First-principles data

## gaseous ZrF4(AsH3)⁻, doublet, in loosely held pieces, anion of: (arsine)tetrafluorozirconium
ωB97X-D3(BJ) results
minimum interatomic separation between Zr and F: 1.989 Å
R_Zr–As: 4.434 Å